cubic MoZn₆ (space group Fm-3m), Cu-for-Zn substitution, 1 in every 24 substituted by optB88-vdW (remark: doubtful: it includes the strain energy of another functional's geometry) → substitution energy E_sub 0.84 eV
trigonal MoP₄TaW₂ (space group P3m1), Zr-for-W substitution (site 1 of 2), 1 in every 8 substituted by PBEsol → substitution energy E_sub -1.77 eV
Ti3Zn3N (space group Fd-3m), Mn substituting for Ti, 1 in 12 by HSE06 (remark: doubtful) → substitution energy E_sub 1.24 eV
cubic indium digermanate, Rh-for-In substitution, 1 in every 8 substituted by HSE06 → substitution energy E_sub 3.31 eV
monoclinic HfS₈Sn₂Ta (space group C2/m), Ge-for-Sn substitution, 1 in every 4 substituted by PET-MAD-S 1.6 (machine-learned potential) (remark: doubtful: it includes the strain energy of another functional's geometry) → substitution energy E_sub 0.73 eV
monoclinic Ge₃Si₅Ta₂Ti₂ (space group C2), In-for-Si substitution (next to 4 Ge, 5 Si, 3 Ta and 2 Ti), 1 in every 10 substituted by r2SCAN → substitution energy E_sub 1.10 eV
weberite (AlF₇MgNa₂), Cl-for-F substitution (next to 1 Al), 1 in every 28 substituted by HSE06 → substitution energy E_sub 2.68 eV
tetragonal Al₅Ir₄Ta (space group P4/mmm), Ga-for-Al substitution (site 2 of 3), 1 in every 20 substituted by PET-OMat-S (machine-learned potential) → substitution energy E_sub 0.68 eV
Sc3SnO (space group C2/m), Ti substituting for Sn, 1 in 6 by HSE06 → substitution energy E_sub 1.85 eV
Ti4As3 (space group I-43d), Ga substituting for As, 1 in 12 by TPSS (remark: doubtful: it includes the strain energy of another functional's geometry) → substitution energy E_sub 0.97 eV
trigonal AgAl₅ (space group P3m1), Cu-for-Ag substitution (site 2 of 2), 1 in every 8 substituted by MACE-MPA-0 (machine-learned potential) → substitution energy E_sub -0.07 eV
tetragonal Pb₃S₂Se (space group P4/mmm), Sb-for-Pb substitution (next to 5 S and 1 Se), 1 in every 12 substituted by PBEsol (remark: doubtful) → substitution energy E_sub 1.01 eV
monoclinic Ga₄GeSe₇ (space group Pc), Cl-for-Se substitution (site 2 of 7), 1 in every 28 substituted by HSE06 (remark: doubtful: a missing or small moment may come from starting with too little spin, or none) → substitution energy E_sub 1.43 eV
monoclinic Au₄Ta (space group C2/m), Cr-for-Ta substitution, 1 in every 6 substituted by HSE06 (remark: doubtful: it includes the strain energy of another functional's geometry) → substitution energy E_sub -1.43 eV
tetragonal Al₂B₂Fe (space group P4/mbm), Cd-for-Al substitution, 1 in every 16 substituted by r2SCAN (remark: doubtful: it includes the strain energy of another functional's geometry) → substitution energy E_sub 3.23 eV
rhombohedral GaInMn₂O₆ (space group R3), Cl-for-O substitution (3-fold site), 1 in every 24 substituted by HSE06 (remark: doubtful: it includes the strain energy of another functional's geometry) → substitution energy E_sub 2.01 eV
K2NiF4-type calcium orthosilicate, Ag-for-Ca substitution, 1 in every 10 substituted by HSE06 (remark: doubtful: it includes the strain energy of another functional's geometry) → substitution energy E_sub 7.96 eV
face-centered cubic iridium, Ta on a lattice site, 1 in every 27 substituted by PBEsol → substitution energy E_sub -2.42 eV
tetragonal As₂NbSi₂Zr (space group P4mm), W-for-Zr substitution, 1 in every 4 substituted by PBEsol → substitution energy E_sub 1.79 eV
GaAlO3 (space group Cm), N substituting for O (site 1 of 9), 1 in 27 by LDA (remark: doubtful: it includes the strain energy of another functional's geometry) → substitution energy E_sub 4.53 eV
tetragonal AlMg₄Sc₅ (space group P4/mmm), Mn-for-Mg substitution (14-fold site), 1 in every 16 substituted by MACE-MPA-0 (machine-learned potential) → substitution energy E_sub 0.21 eV
tetragonal AlPtRh₂ (space group I-4m2), In-for-Al substitution, 1 in every 8 substituted by BEEF-vdW (remark: doubtful: it includes the strain energy of another functional's geometry) → substitution energy E_sub 1.33 eV
Ag2SnBiTe4 (space group P2/m), W substituting for Bi, 1 in 4 by r2SCAN+SOC (remark: doubtful: it includes the strain energy of another functional's geometry) → substitution energy E_sub 1.90 eV
LiNbO3-type lithium metatantalate, Re-for-Li substitution, 1 in every 8 substituted by HSE06 (remark: doubtful: it includes the strain energy of another functional's geometry) → substitution energy E_sub 5.54 eV